Computed values

r2SCAN run on tetragonal gallium niobate (I-4m2), on the lattice of AlNbO4 finished: average distance from each atom to its closest neighbor = 1.939 Å, average distance from the Ga site to its 6 nearest neighbors = 1.959 Å
r2SCAN run on V4Cr (R-3m), +1.5% shear strain between [11-20] and [0001] finished: average distance from each atom to its closest neighbor = 2.504 Å, minimum distance from V to its nearest neighbors = 2.489 Å, largest V–ligand distance in the first coordination shell = 2.949 Å
HSE06 run on rhombohedral IrAgS2 (R-3m), on the lattice of AuIrS2 finished: average distance from each atom to its closest neighbor = 2.332 Å, average distance from the Ag site to its 2 nearest neighbors = 2.324 Å
PBEsol run on rhombohedral AlScNAs (R3m), on the lattice of GaAlNAs finished: average distance from each atom to its closest neighbor = 2.088 Å, mean radius of the first coordination shell around the scandium site = 2.083 Å
r2SCAN run on wurtzite zinc sulphide (P63mc), -2.4% uniaxial strain along [11-20], other dimensions held finished: average distance from each atom to its closest neighbor = 2.313 Å, minimum distance from Zn to its nearest neighbors = 2.313 Å, largest Zn–ligand distance in the first coordination shell = 2.320 Å
r2SCAN run on cubic Zn3PdN (Pm-3m), on the lattice of PdCu3N finished: average distance from each atom to its closest neighbor = 2.081 Å, average distance from the Zn site to its 2 nearest neighbors = 1.922 Å
r2SCAN run on monoclinic MoWTaHf (Pm), on the lattice of TiTaWMo finished: average distance from each atom to its closest neighbor = 2.720 Å, average distance from the Hf site to its 14 nearest neighbors = 2.959 Å
r2SCAN run on MgLuNO (Pmc21), on the lattice of MgLaNO finished: average distance from each atom to its closest neighbor = 2.167 Å, average distance from the Lu site to its 4 nearest neighbors = 2.250 Å
r2SCAN run on cubic NiPtSi (F-43m), on the lattice of PtPdSi finished: average distance from each atom to its closest neighbor = 2.466 Å, average distance from the Ni site to its 4 nearest neighbors = 2.466 Å
r2SCAN run on hexagonal vanadium monosulfide (P-6m2), on the lattice of NbS finished: average distance from each atom to its closest neighbor = 2.524 Å, average distance from the V site to its 6 nearest neighbors = 2.524 Å
r2SCAN run on triclinic RuLaCa2O6 (P-1), on the lattice of Ba2LaRuO6 finished: average distance from each atom to its closest neighbor = 2.146 Å, average distance from the Ca site to its 12 nearest neighbors = 3.005 Å
r2SCAN run on cubic SnZr3H (Pm-3m), on the lattice of Ti3SnH finished: average distance from each atom to its closest neighbor = 2.253 Å, average distance from the Zr site to its 2 nearest neighbors = 2.081 Å
r2SCAN run on Hf3Fe2Ni (P4/mmm), +3% uniaxial strain along [100], other dimensions held finished: average distance from each atom to its closest neighbor = 2.738 Å, minimum distance from Fe to its nearest neighbors = 2.732 Å, largest Fe–ligand distance in the first coordination shell = 2.737 Å
r2SCAN run on trigonal Zn3HgCd2S6 (P3m1), +2% biaxial strain in the (10-10) plane, other dimensions held finished: average distance from each atom to its closest neighbor = 2.427 Å, minimum distance from Zn to its nearest neighbors = 2.350 Å, largest Zn–ligand distance in the first coordination shell = 2.436 Å
r2SCAN run on tetragonal Cu3YGe (P4mm), on the lattice of YPt3Ge finished: average distance from each atom to its closest neighbor = 2.657 Å, mean radius of the first coordination shell around the copper site = 2.844 Å
PBEsol run on tetragonal ThSiSe (I4/mmm), +4.5% shear strain between [110] and [001] finished: average distance from each atom to its closest neighbor = 2.890 Å, minimum distance from Si to its nearest neighbors = 2.797 Å, largest Si–ligand distance in the first coordination shell = 3.069 Å